{"formula": "(310) GaMn3N surface", "sg": "Pm-3m, no. 221", "xc": "r²SCAN", "specific surface energy [J/m2]": 1.34}
{"formula": "Ba2Ag2Sn", "sg": "C2/c", "xc": "r2SCAN+rVV10", "ħω_p,a [eV]": 0.99, "plasma frequency ωp along b [eV]": 0.74, "ħω_p,c [eV]": 1.04, "intraband plasma frequency maximised over crystal directions [eV]": 1.16}
{"formula": "IrKSe2", "sg": "R-3m, no. 166", "case": "temperature: 300", "xc": "r²SCAN", "lattice thermal conductivity along the c axis at room temperature (BTE, r2SCAN) [W/mK]": 2.16}
{"formula": "crednerite (MnCuO2)", "xc": "r2SCAN+U", "G [GPa]": 44, "elastic modulus [GPa]": 117}